Formula; Symmetry; Case; Method; Remark; Result
monoclinic HfO2; P2_1/c, no. 14; point defect Be_Hf, charge -1, spin 1/2, about C1 symmetry, nucleus: Be with 3 O at 1.53 to 1.57 Å and 1 Hf at 2.59 Å, part of the defect, 3.21 Å from the atom with the most spin; HSE06 hybrid DFT; this charge is never the stable one; "isotropic ⁹Be hyperfine coupling a 0.14 MHz; axial ⁹Be hyperfine coupling b (A∥ = a + 2b) -0.27 MHz; quadrupole coupling eQVzz/h of ⁹Be 2.04 MHz; field-gradient asymmetry η 0.25; net spin on the atom (in its Voronoi cell) 0.000 electrons"
GaN; -; P_N-Be_i associate, charge +1, spin 1/2, about Cs symmetry, nucleus: Be with 2 N at 1.73 Å, 1 P at 2.09 Å and 5 Ga at 2.23 to 2.42 Å, part of the defect and with the most spin; r2SCAN on HSE06 geometries; this charge is never the stable one; "isotropic ⁹Be hyperfine coupling a -71.6 MHz; axial ⁹Be hyperfine coupling b (A∥ = a + 2b) -4.14 MHz; quadrupole coupling eQVzz/h of ⁹Be 0.41 MHz; net spin on the atom (in its Voronoi cell) 0.323 electrons"
wurtzite AlN; P63mc; Be on Al's site next to a vacancy of Al, charge -1, spin 3/2, about Cs symmetry, nucleus: Be with 4 N at 1.76 to 1.83 Å, part of the defect, 1.76 Å from the atom with the most spin; PBEsol on HSE06 geometries; "a state with opposed spins is lower; the ground state is unsure"; "isotropic ⁹Be hyperfine coupling a 1.09 MHz; axial ⁹Be hyperfine coupling b (A∥ = a + 2b) -0.30 MHz; quadrupole coupling eQVzz/h of ⁹Be -0.20 MHz; net spin on the atom (in its Voronoi cell) -0.002 electrons"
h-BN; P6_3/mmc, no. 194; B_N-Be_B associate, at the measured lattice, charge 0, spin 1/2, about Cs symmetry, nucleus: Be with 3 N at 1.59 to 1.92 Å, part of the defect, 2.15 Å from the atom with the most spin; r2SCAN on HSE06 geometries; -; "isotropic ⁹Be hyperfine coupling a -5.99 MHz; axial ⁹Be hyperfine coupling b (A∥ = a + 2b) -1.60 MHz; net spin on the atom (in its Voronoi cell) 0.084 electrons"
zinc-blende GaAs; F-43m; Be on Ga's site next to a vacancy of As, charge -1, spin 1/2, about Cs symmetry, nucleus: Be with 3 As at 2.20 to 2.21 Å, part of the defect, 4.31 Å from the atom with the most spin; DD-PBE0 on HSE06 geometries; this charge is never the stable one; "isotropic ⁹Be hyperfine coupling a -0.06 MHz; axial ⁹Be hyperfine coupling b (A∥ = a + 2b) -0.08 MHz; quadrupole coupling eQVzz/h of ⁹Be 1.68 MHz; net spin on the atom (in its Voronoi cell) 0.003 electrons"